Q: What does r2SCAN on r2SCAN+rVV10 geometries give for the 4-cation-layer free-standing (100) slab of α-PbO2-structured TiO2 (Pbcn) (indices in the a, b, c = 4.5, 5.5, 4.9 Å setting, adsorbate-free) (remark: not checked against measurements; these methods wrongly put other TiO2 phases below rutile)?
A: The excess energy over the rutile-type (P42/mnm) bulk crystal is 595.5 meV per cation and the energy of the parent bulk crystal relative to bulk rutile (P42/mnm) is -19.5 meV per cation.